Calculations on a surface O atom (bonded to 3 Hf, and to V of the adsorbate; 1.4 Å below the adsorbate-free surface's top heavy atom) beside the adsorbed product of the step O-H* + VO(OiPr)3 → O-VO(OiPr)2* + iPrOH on hydroxylated monoclinic HfO2(-111), with 2.3 terminal OH and 2.3 bridging OH per nm² (coverage 0.76 per nm²) with r2SCAN on r2SCAN+rVV10 geometries (remark: the product may have lower forms) yield an initial-state Bader charge of O (no core hole) of -1.33 e and a Bader charge of O with the core hole (hole charge included) of -0.82 e. With r2SCAN meta-GGA, we obtain for an O atom (bonded to 2 In and 2 Zn; 3.84 Å from the defect) at an O vacancy with one H 4.0 Å away (charge -1; as H on metal; the missing O was bonded to 4 Zn; the metals nearest to the vacant site are In at 1.9 Å, Zn at 2.0 Å, Zn at 2.0 Å, Zn at 2.0 Å and In at 3.2 Å) in amorphous In-Zn oxide (In:Zn = 1:5) (remark: such values missed their lab check; a learned potential made the glass; it may ionize in a larger cell; metals trap two of the electrons, and in HSE06 such forms are almost never as stable as charge +1) a C_Q(¹⁷O) of -2.83 MHz and an asymmetry parameter η of the electric field gradient tensor of 0.40. Calculations on a Hf atom (bonded to 5 O at 2.07 to 2.17 Å and 1 Hf at 3.42 Å; 1.9 Å from the defect's centre; 5.0 Å into the amorphous HfO2 from the interface) at an O vacancy (charge 0; 3.2 Å into the amorphous HfO2 from the interface) in a stack of amorphous HfO2 on monolayer WS2 with HSE06 ΔSCF on HSE06+D3(BJ) geometries (remark: atoms' shifts narrowly missed their lab check; one small model of the interface; the frozen core made Hf's shifts 21% too large in test molecules) yield a ΔBE(Hf 4f) vs. the interior mean of defect-free amorphous HfO2 of -0.60 eV. Calculations on near-interface N_O plus F in an a-Al2O3/a-InGaZnO4 stack (2.5 Å into the a-InGaZnO4 from interface 1) with HISS (remark: one site in one model; a metastable level in HSE06; the glass itself may hold the carrier; includes a wider rearrangement of the stack; an unsure charge correction; the same calculation in HSE06 missed its lab check) yield a +4/+3 CTL referenced to the VBM of amorphous InGaZnO4 of 3.28 eV. With r2SCAN meta-GGA, we obtain for an O atom (bonded to 1 Ga and 2 Zn; 2.72 Å from the defect) at interstitial H (charge +1; as a hydroxyl; nearest metals Zn at 2.5 Å, Ga at 2.5 Å, Zn at 2.5 Å, Zn at 2.6 Å and Ga at 2.8 Å) in amorphous gallium-zinc oxide (1:1 Ga:Zn) (remark: such values missed their lab check; a learned potential made the glass; includes a lasting rearrangement of the glass) a C_Q(¹⁷O) of 5.43 MHz and an asymmetry parameter η of the electric field gradient tensor of 0.25. With r2SCAN ΔSCF, we obtain for an O atom (of a hydroxyl; neighbours Ga at 1.89 Å (which has 4 O), In at 2.35 Å (6 O), Zn at 2.38 Å (5 O); H at 0.970 Å; 0.97 Å from the defect) at interstitial H (charge +1; as a hydroxyl; nearest metals Ga at 2.4 Å, In at 2.7 Å, Ga at 3.0 Å, Zn at 3.1 Å and Ga at 3.4 Å) in a-InGaZnO (In:Ga:Zn = 1:4:1) (remark: a learned potential made the glass; without the cell's charged background, about 0.2 eV higher per unit of positive charge) an oxygen 1s core-level binding energy minus its mean value in the film without defects of 1.36 eV. With rev-vdW-DF2, we obtain for the band of the bend of OH bonded to two Zr (the 2nd highest in wavenumber of 4 such; 3 modes per cell) at the reacting site after the step O-H* + HfCl4 → O-HfCl3* + HCl on hydroxylated monoclinic ZrO2(001) slab carrying 7.5 bridging OH groups per square nanometer (1.1 nm² surface cell) (remark: such values missed their lab check in r2SCAN+rVV10; the product may have lower forms) an intensity-weighted harmonic frequency ΣI_iω_i/ΣI_i of 722 cm-1. With rev-vdW-DF2, we obtain for the reaction O2* → 2 O* on Ru(0001) precovered with 1.3 hfac per nm² (1.59 nm² cell, hfac: hexafluoroacetylacetonate) (remark: this method missed its lab check on clean surfaces' barriers; an adsorbed state may be short-lived; it may split as it lands; no saddle was found on the path) a proposed-path barrier height above the adsorbed initial state of 0.00 eV. Calculations on Ta at an interstitial site in ZrSiO4 (I41/amd) with r2SCAN meta-GGA (remark: this charge state isn't settled) yield a QTAIM charge of the Ta atom with the defect in the -2 charge state of 0.83 e and a QTAIM charge of the Ta atom with the defect in the -3 charge state of 0.62 e. Calculations on the S-H pair (S(O)–H(i)) in quartz (SiO2) (P3221) (charge 0, spin 1/2, about C1 symmetry, nucleus: Si with 3 O at 1.60 to 1.61 Å and 1 S at 2.09 Å, 2.64 Å from the atom with the most spin) with r2SCAN on HSE06 geometries (remark: this charge is never the stable one; the isotropic part lacks core polarization) yield a Fermi-contact hyperfine coupling a for silicon-29 of -12.0 MHz and an axial spin-dipolar term b of the ²⁹Si A-tensor (A∥ = a_iso + 2b) of -1.52 MHz. With r2SCAN meta-GGA, we obtain for C_i near the SiO2/4H-SiC(1-100) interface (depth 0.6 Å in a-SiO2 from interface 2, q = +2: 1 C and 1 O neighbours, q = -2: 1 C and 2 Si neighbours) (remark: one site in one model; the same calculation in HSE06 missed its lab check) a Hubbard U of the defect level, U_eff, with q = +1 as the middle charge state of 1.23 eV and a Hubbard U of the defect level, U_eff, with q = 0 as the middle charge state of 1.23 eV. With DFT (PBEsol), we obtain for Cu_2 on F-terminated TiN(111), F filling every site of the next N layer (most favorable adsorption geometry found, cluster unreacted with the surface) (remark: the same calculation in r2SCAN+rVV10 missed its lab check; the intact adatom is only metastable; an idealized termination) an island binding energy per atom with respect to well-separated adatoms (> 0 if bound) of 1.21 eV and an energy required to detach a single atom from the cluster onto the bare surface as an isolated adatom of 2.43 eV. With r2SCAN+rVV10, we obtain for a single Zn adatom on Cu(110) (remark: this method missed its lab check on barriers) an adatom migration barrier for hopping in the most favourable direction of 0.255 eV, an adatom migration barrier for hopping in the second most favorable direction of 0.784 eV and an activation energy for adatom exchange with a surface atom of 0.307 eV. With r2SCAN ΔSCF on r2SCAN+rVV10 geometries, we obtain for a C atom (in C2H6NSi; bonded to 3 H and N; one of 2 alike) of reacted SiH3(NMe2) (split into C2H6NSi (on Mo) and 3 × H (on Mo)) on bare Mo(110) (coverage 0.89 per nm²) (remark: not checked against measurements; other products may be lower) an initial-state part of the C 1s shift (relative to C bonded to 3 H and N in gaseous SiH3(NMe2), after adding the adsorbate-free surface's work function) of 0.69 eV. With HSE06 on r2SCAN+rVV10 geometries, we obtain for polar orthorhombic (Pca21) ZrO2 with Sr on 6.25% of the cation sites and compensating vacancies on 3.12% of the O sites ((001) film at -2% biaxial strain, one quasi-random Zr30Sr2O62 cell, uniform polarization reversal with oxygen crossing the cation planes, through Pbcm) (remark: not checked against measurements) a polarization reversal barrier of 131.4 meV per formula unit. Calculations on NH adsorbed on Al-terminated D023-ZrAl3(110) with rev-vdW-DF2 (remark: this method missed its lab check) yield a formation energy relative to NH3(g) and H2(g) of -1.07 eV. With one-shot HSE06 on r2SCAN+rVV10 orbitals and geometries, we obtain for a freestanding (001)-oriented film of SnO2 in the α-PbO2 structure (Pbcn, 6 cation layers thick) (indices based on a 4.7 × 5.7 × 5.2 Å unit cell, 2×1 supercell, coverage of 3 HF per 54 Å² on each side) (remark: not checked against measurements) a surface formation energy (mean of both faces, relative to the crystal and free HF at 0 K) of -0.09 J m⁻², an E − E(bulk P42/mnm rutile + free HF) at 0 K of 34.3 meV per cation, a parent-crystal energy referenced to the bulk P42/mnm rutile phase of 59.5 meV per cation and a ΔE_ads per HF vs. the bare slab (exothermic if negative) of -1.852 eV. Calculations on an Al substitutional on Ga in beta-Ga2O3 (charge 0, at a 6-fold site of Ga, Cs symmetry, atom: the defect's Al, with 6 O as neighbours) with HSE06 at r2SCAN's lattice yield a highest single-atom vibrational wavenumber with all other atoms frozen of 432 cm-1. With DFT-LDA, we obtain for polar o-HfO2 with 6.25% of the cations replaced by Y, placed by filling adjacent cation planes normal to its b axis in turn, and 1.56% of the O sites vacant for compensation (0 GPa, relaxed Hf30Y2O63 supercell, single domain, 1-axis on the long axis, 3-axis on the polarization vector as defined from cubic fluorite) (remark: not checked against measurements) a stiffness tensor element c44 of 91 GPa, a stiffness tensor element c55 of 89 GPa and a stiffness tensor element c66 of 129 GPa. With ωB97M-V/SMD//B3LYP-D4, we obtain for Si–N bond cleavage by aqueous OH⁻ in the silicon nitride cluster model Si(NH2)3-NH2 (without additional explicit water molecules, etchant 1 mol L⁻¹, associative route) (remark: this method missed its lab check; with so few waters the separated reactants lie too high, so the etchant seems too reactive) a ΔEel(separated reactants → reactant complex) of -8.8 kJ mol⁻¹, an electronic energy of the Si–O bond-forming first transition state with respect to the separated reactants of 19.4 kJ mol⁻¹, a relative electronic energy of the adduct intermediate (separated reactants set to zero) of -17.1 kJ mol⁻¹, a ΔE(TS2, Si–N cleavage + H transfer) vs. separated reactants of 43.9 kJ mol⁻¹ and an electronic energy ΔE of the product complex referenced to the free reactants of -77.8 kJ mol⁻¹. Calculations on the AlCl3 adsorbate on the Al termination of Al3Ti(110) with an existing N(CH3)2 adlayer (3.6 N(CH3)2 nm⁻²) (supercell area of 1.4 nm²) with rev-vdW-DF2 (remark: this method missed its lab check on clean surfaces) yield an adsorption energy (negative values indicate binding) of -1.73 eV and a change in adsorption energy relative to the clean surface (positive = weaker binding) of 0.34 eV. With DD-r2SCAN, we obtain for N at an interstitial site in 3C-SiC (net spin moment: 1 μB for charge +2, 0 μB for charge +1) (remark: the spin is unsure; a lower electronic state was found; such values missed their lab check) a vertical luminescence energy for conduction-band electron capture, initial defect charge +2 of 1.50 eV, a vertical photoionization energy for electron emission from charge state +1 of 2.53 eV, a vertical luminescence energy for valence-band hole capture, initial defect charge +1 of 0.08 eV and a Franck-Condon photoionization energy for hole release from charge +2 of 1.10 eV. Calculations on interstitial diffusion of Cl along the (11-22) twin boundary of WC-type TaN with RPBE (remark: not checked against measurements; the defect's lowest form includes an antisite, and might come apart; some host atoms leave their sites in the lowest form) yield a segregation energy relative to the same defect in bulk TaN (negative = favourable) of -8.50 eV. Calculations on the reaction Ga(NMe2)* + F* + HNMe2(g) → Ga(NMe2)2* + HF(g) at a top Ga atom (originally bonded to 3 N and 3 F) on GaN(0001) with 3 F per 4 outermost Ga atoms (1.40 nm² supercell) with ωB97M-V//r2SCAN+rVV10 (remark: not checked against measurements; a state may be metastable; the polar slab has an unscreened field) yield a reaction energy for uptake of the ligand of 0.31 eV.